tetragonal CaPtGe3 [I4mm, No. 107]; r2SCAN; net magnetic moment μ: 0.00 Bohr magnetons per atom